Computed values

At the HSEsol level, Mo2Pt3Ni (P-6m2) shows a calculated electronic band gap of 0.00 eV.

According to r2SCAN, ordered Zr₀.₅Hf₀.₅Ir₃ (P4/mmm, tetragonal) has a phonon-induced electrical resistivity parallel to the basal plane at 300 K of 10.59 micro-ohm cm, a phonon contribution to the c-axis resistivity at 300 K of 10.39 micro-ohm cm, a λe-ph of 0.326 and a 300 K electron mean free path of 10.19 nm.

According to PBEsol, CaTiSnO5 (C2/c) has an effective mass of electrons of 0.47 m_0.

At the PBEsol level, Ba2MgInZn2Ga4 (C222) shows an electronic density of states near the Fermi level (within about 0.4 eV) of 0.392 states/eV per atom, a shear modulus (VRH average) of 35.71 GPa, a modulus of elasticity (Hill average) of 86.56 GPa, a maximum phonon frequency at Γ (simulation cell) of 243.1 cm-1, a BaMgZnGa₂–BaInZnGa₂ mixing energy (I4̄m2 endmembers as reference) of -11.22 meV/atom and a Voigt-Reuss-Hill Poisson ratio ν_VRH of 0.212.

At the MACE-MPA-0 (machine-learned potential) level, ZrInGa2 (I-4m2) shows a compression modulus of 92 GPa.

According to PBEsol, Rb₂Li₂PbO₄ (C2/m, monoclinic) has a compression modulus of 62 GPa.

At the PBEsol level, Ni₆TaSb (Cmmm, orthorhombic) shows a frequency of the lowest Γ-point optical mode (negative values denote imaginary frequencies) of 92.38 cm-1.

At the r2SCAN level, ordered Cs₁.₅Rb₀.₅AgP (Pm, monoclinic) shows an orientationally averaged effective hole mass (harmonic average) of 1.376 m_0.

According to HSE06, In4P3As (Pmm2) has a volume of 26.3 Å³/atom.

According to rVV10, CuAu-ordered copper aluminum selenide (P4̄m2, tetragonal) ([110] axis strained by +1.6%, remaining dimensions unchanged) has a frequency of the lowest Γ-point optical mode (negative values denote imaginary frequencies) of -27.89 cm-1.

According to PET-MAD-S 1.6 (machine-learned potential), NbMoPt₄ (Pmmm, orthorhombic) has a shear modulus (VRH average) of 116.6 GPa, a modulus of elasticity (Hill average) of 298.4 GPa, a Voigt-Reuss-Hill Poisson ratio ν_VRH of 0.279, a vL (polycrystal) of 4.694 km s⁻¹, a transverse elastic wave velocity in the polycrystal of 2.598 km s⁻¹ and a Debye temperature from elastic constants of 345.5 K.

At the PBEsol level, Re2CoZn (P4mm) (on the lattice of Mn2CoZn) shows an electronic density of states near the Fermi level (within about 0.2 eV) of 0.764 states/eV per atom and a Fermi-surface average of vF of 3.531 10⁵ m/s.